Q: What does PBEsol on HSE06 bands + SOC give for AlN₃ScY (space group No. 156) (-1% biaxial strain in the (0001) plane)?
A: The electron mobility at 300 K (mean over directions) is 512.8 cm²/(V s), the electron mobility at 300 K (in the strained plane, on average) is 515.3 cm²/(V s), the electron mobility at 300 K (normal to the strained plane) is 507.7 cm²/(V s), the hole mobility at 300 K (mean over directions) is 315.4 cm²/(V s), the hole mobility at 300 K (in the strained plane, on average) is 208.2 cm²/(V s) and the hole mobility at 300 K (normal to the strained plane) is 529.6 cm²/(V s).

Task: estimate the RPBE result for Sn2GeSi (space group P-4m2) (+3% uniaxial strain along [001]).
Answer: energy relative to the unstrained cell 5.068 meV/atom and uniaxial stress, positive in tension 1.892 GPa